Computed values

Compound	Space group	Theory	Energy of mixing from CsAcTe2 and CsYTe2 in the P63/mmc structure [meV/atom]
orthorhombic Cs₂AcYTe₄	Imm2	DFT-PBEsol	13.44